Q: What does r2SCAN+D3(BJ) give for TaMoS₃Te in Pm?
A: The unit cell dimension a is 5.776 Å, the length of lattice vector b is 3.283 Å and the unit cell dimension c is 13.15 Å.